Calculated properties

Within r2SCAN meta-GGA, K₃Ca₂Mo₂O₈(AsO₄) [C2/c] is found to have a net magnetic moment μ of 0.0 μB/atom.